Crystal	System	Functional	Remark	Result
SiOCH model surface of methylated a-SiO2 (2.8 Si-CH3/nm², 1.4 OH/nm²)	reaction O-H* + Zr(NMe2)4 → O-Zr(NMe2)3* + HNMe2 (Zr(NMe2)4 = tetrakis(dimethylamido)zirconium), 1.45 nm² cell, gas at 10 Pa	transition-state theory on rev-vdW-DF2//r2SCAN+rVV10	this method missed its lab check on sticking probabilities; an upper limit; no saddle was found; one patch of a glass that a learned potential made; the slab may have a lower form	log10 γ (γ = reaction probability per collision) at 250 °C 0.0
clean Cu(111)	reaction C2H3O2* + NH3 → AcOH + NH2* at a full inhibitor layer of acetic acid (bound by AcOH → C2H3O2* + ½ H2; 6.7 per nm²), 1.48 nm² cell, gas at 10 Pa	transition-state theory on optB88-vdW//r2SCAN+rVV10	r2SCAN+rVV10 missed its lab check on layers' densities and losses; other bonds change too	log10 γ (γ = reaction probability per collision) at 250 °C -8.7
the gas-phase ligand exchange HfCl4 + Si2H6 → HfHCl3 + SiH3SiH2Cl	-	transition-state theory with Eckart tunneling on ωB97M-V//ωB97X-D3(BJ)	not checked against measurements	log10 of the per-collision reaction probability at 100 °C in the high-pressure limit -20.8; log10 of the per-collision reaction probability at 200 °C in the high-pressure limit -17.5; log10 of the per-collision reaction probability at 300 °C in the high-pressure limit -15.3; log10 of the per-collision reaction probability at 400 °C in the high-pressure limit -13.8
bimolecular gas-phase insertion step SiCl2 + WF6 → W(SiCl2F)F5	-	transition-state theory with Eckart tunneling on ωB97M-V//ωB97X-D3(BJ)	this method missed its lab check on rates; may be far slower at low pressure	log10 of the per-collision reaction probability at 100 °C in the high-pressure limit -11.3; log10 of the per-collision reaction probability at 200 °C in the high-pressure limit -10.0; log10 of the per-collision reaction probability at 300 °C in the high-pressure limit -9.1; log10 of the per-collision reaction probability at 400 °C in the high-pressure limit -8.5
bare W(110)	reaction Mo(PhEt)2 → C16H19Mo* + H* (by C-H scission; Mo(PhEt)2 = bis(ethylbenzene)molybdenum) at a full inhibitor layer of bis(dimethylamino)dimethylsilane (bound by SiMe2(NMe2)2 → SiC4H12N* + C2H6N*; 1.3 per nm²), 1.48 nm² cell, gas at 10 Pa	transition-state theory on rev-vdW-DF2//r2SCAN+rVV10	not checked against measurements; a structure isn't fully relaxed; the inhibitors move aside, over an unknown barrier; with estimated vibrations	log10 γ (γ = reaction probability per collision) at 250 °C -10.9
the gas-phase reaction HfCl4 + C6H5OH → Hf(OC6H5)Cl3 + HCl	second reactant: a molecular model of a phenolic hydroxyl; surface modeled: an oxidised carbon mask, or a resist	transition-state theory with Eckart tunneling on ωB97M-V//ωB97X-D3(BJ)	not checked against measurements	log10 of the per-collision reaction probability at 100 °C in the high-pressure limit -5.9; log10 of the per-collision reaction probability at 200 °C in the high-pressure limit -5.8; log10 of the per-collision reaction probability at 300 °C in the high-pressure limit -5.6; log10 of the per-collision reaction probability at 400 °C in the high-pressure limit -5.5
gas-phase formation of SiH3SiHCl2 and H2 from SiH2Cl2 and SiH4 by silylation	-	transition-state theory with Eckart tunneling on ωB97M-V//ωB97X-D3(BJ)	not checked against measurements	log10 of the per-collision reaction probability at 100 °C in the high-pressure limit -42.3; log10 of the per-collision reaction probability at 200 °C in the high-pressure limit -34.3; log10 of the per-collision reaction probability at 300 °C in the high-pressure limit -28.9; log10 of the per-collision reaction probability at 400 °C in the high-pressure limit -25.1
bimolecular gas-phase exchange SnCl4 + Zn(C2H5)2 → Sn(C2H5)Cl3 + Zn(C2H5)Cl	-	transition-state theory with Eckart tunneling on ωB97M-V//ωB97X-D3(BJ)	not checked against measurements	log10 of the per-collision reaction probability at 100 °C in the high-pressure limit -7.3; log10 of the per-collision reaction probability at 200 °C in the high-pressure limit -7.0; log10 of the per-collision reaction probability at 300 °C in the high-pressure limit -6.8; log10 of the per-collision reaction probability at 400 °C in the high-pressure limit -6.7